Calculated properties

We ran CCSD(T)//PBE0-D3(BJ) on the gas-phase reaction Fe(C6H6)(chd) → Fe(C6H6) + chd (chd: 1,3-cyclohexadiene) (remark: not checked against measurements; a large T1 diagnostic; the program warned about an electronic state) and found that its bond dissociation enthalpy at 298 K is 294.4 kJ/mol. When the gas-phase reaction Cu(MeCp) → Cu + MeCp is calculated with CCSD(T)//PBE0-D3(BJ) (remark: not checked against measurements; the program warned about an electronic state), the bond dissociation enthalpy at 298 K is 247.6 kJ/mol.